Simulation summary

* tetragonal Cr1 O6 Os1 Sn1 (P42nm): r²SCAN+U ρ_calc 7.71 g/cm3
* hexagonal Ba1 Cu1 Sb1 (P63/mmc): DFT-PBE ρ_calc 6.04 g/cm3, energy relative to competing phases -43 meV atom⁻¹, E_coh 3.42 eV/atom, DOS at the Fermi level 0.09 per eV per atom
* hexagonal Ge1 Pt1 Y1 (P63/mmc): DFT (r2SCAN) ρ_calc 9.93 g/cm3, E_coh 5.74 eV/atom, DOS at the Fermi level 0.649 per eV per atom
* NaCl-type indium(III) arsenide: DFT-PBE ρ_calc 6.63 g/cm3, energy relative to competing phases 202 meV atom⁻¹, E_coh 2.68 eV/atom, DOS at the Fermi level 0.64 per eV per atom [measured: InAs (F-43m): cohesive energy = 3.1 eV per atom (298 K); InAs (cubic, F-43m): density = 5.667 g/cm³ (300 K)]
* hexagonal Au1 Ba2 Bi3 Ca3 (P63/mcm): DFT-PBE ρ_calc 6.36 g/cm3, energy relative to competing phases 19 meV atom⁻¹, E_coh 3.13 eV/atom, DOS at the Fermi level 0.09 per eV per atom
* orthorhombic C1 N4 Si2 (Aea2): r²SCAN+rVV10 ρ_calc 2.25 g/cm3, energy relative to competing phases 101 meV atom⁻¹, E_coh 6.02 eV/atom
* tetragonal Cu2 Zn4 Zr3 (I41/amd): DFT (r2SCAN) ρ_calc 7.59 g/cm3, energy relative to competing phases 16 meV atom⁻¹, E_coh 3.71 eV/atom, DOS at the Fermi level 0.41 per eV per atom
* MgCu2-type BaPd2: DFT (r2SCAN) ρ_calc 9.04 g/cm3, energy relative to competing phases -73 meV atom⁻¹, E_coh 4.06 eV/atom, DOS at the Fermi level 0.19 per eV per atom